At the harmonic transition-state theory on rev-vdW-DF2 level, the reaction Co(CH3CH(CH2)CH3)Cl* → CoCl* + CH3CH(CH2)CH3* on Al/Co-terminated CoAl(110) (remark: this method missed its lab check on barriers; the program warned about an electronic state) shows a log10 of the forward rate coefficient in s⁻¹ at 200 °C of 11.3, a log10 of the forward rate coefficient in s⁻¹ at 300 °C of 11.8, a log10 of the forward rate coefficient in s⁻¹ at 400 °C of 12.1 and a lg(k_rev/s⁻¹) at 300 °C, site-normalised, unit coverages of 7.1. At the RPBE ΔSCF on r2SCAN+rVV10 geometries level, a surface Pt atom (bonded to 9 Pt, and to C of the adsorbate; 0.1 Å above the adsorbate-free surface's top heavy atom) beside the adsorbed product of the step RuCp2 → Ru(C5H5)* + C5H5* on bare Pt(111) (coverage 0.94 per nm²) (remark: its lab check passed, but had no case like this; the program warned about the relaxation's electronic state; the product may have lower forms) shows a Pt 4f7/2 binding energy (referenced to the Fermi level, calibrated to one measured line) of 71.42 eV and an E_B(Pt 4f7/2) − E_B(substrate Pt 4f7/2) of 0.36 eV.